DFT results

At the r2SCANh level, tetragonal B1 Ca1 N3 Sr2 in #123 shows a calculated lowest direct band-gap energy E_dir of 1.794 eV. At the HSE06 level, tetragonal PbTa2O6 (lead metatantalate) in #123 shows a calculated lowest direct band-gap energy E_dir of 3.850 eV. According to B3LYP, tetragonal Al2 As3 B1 in #119 (using the Al2BP3 cell parameters) has a calculated lowest direct band-gap energy E_dir of 2.237 eV. According to B3PW91, rhombohedral Ga1 In1 S1 Se2 in #160 has a calculated lowest direct band-gap energy E_dir of 1.819 eV.